ordered Ge0.25Si0.75 in P-4m2, no. 115, substitutional fluorine impurity at the germanium site, an ordered alloy by r²SCAN (remark: this charge state isn't settled) => nearest-neighbour distance dNN of F (neighbour: Si), charge -1 1.65 Å, displacement of F from the lattice site in charge state -1 1.09 Å
α-quartz SiO2 in P3221, interstitial F by DD-RSH-CAM (remark: the guest may have taken a host atom's site) => nearest-neighbour distance dNN of F (neighbour: Si), charge +1 1.65 Å
hexagonal MoSi2, fluorine interstitial by r²SCAN => nearest-neighbour distance dNN of F (neighbour: Si), charge -1 1.70 Å